We ran DFT-r2SCAN on a neutral H interstitial in Sn2Ge5C [Pm] (32-atom cell, from the pure elements) (remark: doubtful: a reported test of magnetic order or of stability may not show what is said of it) and found that its ΔE$_f$ is -0.09 eV.
We ran DFT-PBEsol on the (110) surface of Fe3Al5 [P4/mmm] (4.1 Å film) and found that its computed electronic band gap is 0.00 eV.
When Y5Ge3 [P63/mcm] is calculated with DFT-HSE06, the density of states within about 0.4 eV of the Fermi energy is 0.418 states/eV per atom.
We ran MACE-MPA-0 (machine-learned potential) on Sn substituting for As (site 2 of 3) in Ga5Al2PAs6 [I-4m2] (1 in 12) and found that its substitution energy E$_{sub}$ is 1.18 eV.